First-principles data

Within GGA-PBE, ordered In2Sn0.5Ge0.5SiO7 [#8] (remark: doubtful: it includes the strain energy of another functional's geometry) is found to have an In2GeSiO7–In2SnSiO7 mixing energy (Cm endmembers as reference) of 8.760 meV atom⁻¹.